First-principles data

[BLYP] Mg2SnGe2O8 in C2/m, monoclinic (remark: doubtful: it includes the strain energy of another functional's geometry): mixing enthalpy with respect to C2/m Mg2Ge3O8 and C2/m Mg2Sn3O8 = 26.92 meV/atom